Q: What does hybrid DFT (HSE06) give for LaYSeS (space group Cm)?
A: The calculated band-gap energy is 0.00 eV.

Q: What does PET-OMAD-S (machine-learned potential) give for In3Zn3Pt2PdZr3 (space group Imm2)?
A: The cell volume per atom is 17.5 Å^3/atom.

Q: What does DFT (PBEsol) give for SnAgSb2 (space group Cmmm)?
A: The average band velocity magnitude at EF is 8.641 10⁵ m/s, the isotropic shear modulus μ (Hill approximation) is 18.02 GPa, the Young's modulus E in the Hill approximation is 49.53 GPa, the ν (Hill average) is 0.374, the polycrystalline longitudinal sound velocity is 3.415 km s⁻¹ and the aggregate shear-wave velocity VS is 1.532 km s⁻¹.

Q: What does r2SCAN+rVV10 give for Sn3Se4Te2 (space group P-3m1)?
A: The heat of formation is -0.31 eV atom⁻¹.

Task: estimate the DFT (r2SCAN) result for Cs2SF4Cl2 (space group I4/m).
Answer: cell volume per atom 28.2 Å^3/atom

Task: estimate the hybrid DFT (HSE06) result for Zr2Hf2GeSi (space group C2).
Answer: calculated band-gap energy 0.00 eV

Q: What does DFT (PBEsol) give for ordered CdSe0.2Te0.8 (space group Imm2)?
A: The conduction-band effective mass is 0.05 m_e.

Q: What does rev-vdW-DF2 give for Sn2GePb5 (space group R3m)?
A: The average DOS within approximately ±0.2 eV of the Fermi level is 0.264 states/eV per atom.